W4MoN5 [Amm2] by DFT (PBE) => density of electronic states g(E) within roughly 0.4 eV on either side of the Fermi level 0.523 states/eV per atom
MoGeSi [I4mm], (100) surface, 4.9 Å film by DFT (PBE) => workfunction 4.78 eV
PbSnBr4 [C2/m], two-dimensional crystal, 1 layer by HSE06@PBE => ionization energy 7.03 eV
ZrSi2-type hafnium disilicide(0 0 1), 3.6 Å film by DFT (PBEsol) => workfunction 4.30 eV; vs measured: HfSi2 (Cmcm): work function = 4.51 eV (298 K)
nickel germanide(0 1 0) [Pmmn], 6.7 Å film by DFT (r2SCAN) => workfunction 4.65 eV
HfZrS4 [P2/m], bismuth on the hafnium site (Bi_{Hf}), 1 in 4 by PET-OMAD-S (machine-learned potential) (remark: doubtful: it includes the strain energy of another functional's geometry) => energy of substitution 4.74 eV
Au4Ag [Immm], (001) surface, 7.4 Å film by DFT (PBEsol) => density of electronic states g(E) within roughly 0.2 eV on either side of the Fermi level 0.295 states/eV per atom
Cd5Se4Te [I-4m2] by bond-order (force field) => arithmetic mean of the Voigt and Reuss shear moduli 19.38 GPa, VRH Young's modulus 51.43 GPa, C11 76.75 GPa, C12 31.37 GPa, C13 40.18 GPa, C33 69.54 GPa
InGa2As3 [Cm], under +0.8% of biaxial strain in the (10-10) plane ({211} on the underlying cubic axes) by DFT (PBEsol) => lattice constant a 7.063 Å, unit-cell parameter b 4.137 Å, lattice constant c 10.17 Å
VWN2 [Imm2] by PET-OMAD-S (machine-learned potential) => mean atomic volume 9.3 Å3/atom
Ni6MnSe8 [Fm-3m], neutral vacant selenium site (Va_{Se}) (5-fold site), 30-atom cell by DFT (PBEsol) (remark: doubtful) => net magnetic moment of the simulation cell (spin only) 4.728 Bohr magnetons
ZrSSe [P3m1], two-dimensional crystal, 1 layer by HSE06@PBE => ionization energy 6.21 eV
monoclinic AlGaO3 [C2/m], (100) surface, 17.7 Å film by HSE06@PBE => ionization energy 8.42 eV
Sr2N [R-3m], (11-20) surface, 9.5 Å film by r2SCAN+D3(BJ) => workfunction 2.18 eV
tantalum phosphide [P-6m2], hafnium on the tantalum site (Hf_{Ta}), under -1.2% of biaxial strain in the (0001) plane, 1 in 18 by TPSS (remark: doubtful: it includes the strain energy of another functional's geometry) => energy of substitution -0.24 eV
Hg3Zn3Te4Se2 [Cm] by DFT (PBEsol) => average bond length from Se to its 4 closest atoms 2.568 Å, average bond length from Te to its 4 closest atoms 2.726 Å
HfPtSi2 [Pmn21] by MACE-MPA-0 (machine-learned potential) => lowest zone-center optical phonon frequency (negative if imaginary) 53.37 cm⁻¹
BiSb3Te6, neutral antimony-on-tellurium antisite (Sb_{Te}) (site 3 of 6) in a sheet, 20-atom cell by BLYP => theoretical largest gap near EF 0.655 eV, theoretical highest occupied to lowest unoccupied eigenvalue gap 0.000 eV
NaLaO2 [R-3m], (11-20) surface, 7.2 Å film by DFT (r2SCAN) => average nearest-neighbour interatomic distance 2.268 Å, film thickness (nucleus to nucleus) 5.396 Å, minimum distance between any two atoms 2.261 Å
Ti3Co3Ge2Si [P3], neutral vacant germanium site (Va_{Ge}) (next to 6 Co and 3 Ti), 27-atom cell, from the pure elements by PET-OMat-S (machine-learned potential) => E_form 2.46 eV
BAl3As4 [Amm2] by DFT (PBEsol) => lattice constant a 3.842 Å, unit-cell parameter b 7.754 Å, lattice constant c 11.01 Å
ThRhSi3 [I4mm], aluminum on the silicon site (Al_{Si}) (4-fold site), 1 in 15 by DFT (PBEsol) => energy of substitution 0.03 eV
TiMoS4 [P-6m2], neutral vacant sulfur site (Va_{S}) (next to 3 Mo), 24-atom cell by rev-vdW-DF2 => mean outward displacement of first-shell atoms from the defect site -0.015 Å, maximum host-atom displacement Δr_max 0.084 Å
RhCo(10-10) [R-3m], 3.8 Å film by DFT (PBEsol) => workfunction 4.50 eV